Q: What does LAK on r2SCAN geometries give for an O atom (bonded to 3 In at 2.06 to 2.11 Å) in a-InGaZnO4 at a low density of 5.24 g/cm³ (pristine structure from quench run 6) (remark: such values missed their lab check; a learned potential made the glass)?
A: The C_Q (e²qQ/h) of ¹⁷O is 4.47 MHz.